Computed values

Calculations on Ba3Mg2ZnB3O9F3 in R3 with DFT (PBE) yield a harmonic average of the effective mass of holes over crystal directions of 2.371 m_0 and an energy of mixing ΔE_mix (reference states: BaZnBO3F and BaMgBO3F, both in space group P-6) of -1.851 meV per atom.

Calculations on Sn2GeSiO8 in P-1 with r²SCAN+D3(BJ) yield a harmonic average of the effective mass of holes over crystal directions of 1.448 m_0 and an energy of mixing ΔE_mix (reference states: Ge3SiO8 and Sn3SiO8, both in space group C2/m) of 14.07 meV per atom.

Calculations on BaPbHf2O6 in P4/mmm with DFT (PBEsol) (remark: doubtful) yield a harmonic average of the effective mass of holes over crystal directions of 0.558 m_0.

With PBE+D3(BJ), we obtain for ordered SnS0.6Se1.4 in Cm a harmonic average of the effective mass of holes over crystal directions of 0.728 m_0.

With mBJ, we obtain for Ba2SnTiO6 in Fm-3m (remark: doubtful) a harmonic average of the effective mass of holes over crystal directions of 1.410 m_0.

With r²SCAN+D3(BJ)-ATM, we obtain for a nanosheet of CdTeMoO6 in P-42_1m (2L) a harmonic average of the effective mass of holes over crystal directions of 3.890 m_0.

Calculations on Ti2SnGeO8 in P-1 with DFT (PBEsol) yield a harmonic average of the effective mass of holes over crystal directions of 1.865 m_0, a shear modulus (VRH average) of 107.5 GPa, an E_Hill of 277.1 GPa, a highest zone-center phonon frequency of the computed cell of 776.9 cm^-1, a Hill-averaged Poisson ratio of 0.288 and an isotropic aggregate VP of 8.162 km/s.

Calculations on ScTaO4 in Pc with DFT-LDA (remark: doubtful) yield a harmonic average of the effective mass of holes over crystal directions of 3.810 m_0.

Calculations on ordered Mg0.25Cd0.5Zn0.25S in I-4 with DFT (PBEsol) yield a harmonic average of the effective mass of holes over crystal directions of 0.401 m_0.

Calculations on Be3ZnSTeSe2 in Cm with DFT (PBE) yield a harmonic average of the effective mass of holes over crystal directions of 0.357 m_0, a shear modulus (VRH average) of 42.50 GPa, an E_Hill of 105.4 GPa, a highest zone-center phonon frequency of the computed cell of 561.9 cm^-1 and an energy of mixing ΔE_mix (reference states: Be3ZnSSe3 and Be3ZnSTe3, both in space group R3m) of 20.84 meV per atom.

With r2SCAN meta-GGA, we obtain for beta-zirconium nitride chloride a harmonic average of the effective mass of holes over crystal directions of 0.962 m_0.

With DFT (PBE), we obtain for Li3Al2GaO6 in C2/m a harmonic average of the effective mass of holes over crystal directions of 1.374 m_0, a shear modulus (VRH average) of 87.72 GPa, an E_Hill of 216.4 GPa, a highest zone-center phonon frequency of the computed cell of 647.9 cm^-1 and an energy of mixing ΔE_mix (reference states: LiAlO2 and LiGaO2, both in space group R-3m) of 7.805 meV per atom.